1. Ba3SnO [Imma], (100) surface: r2SCAN+rVV10 E_vac − E_F 1.70 eV